Pd₈CuAu (space group Cmmm) | optB88-vdW (remark: doubtful: it includes the strain energy of another functional's geometry) | energy of mixing from Pd4Cu and Pd4Au in the I4/mmm structure: -1.694 meV/atom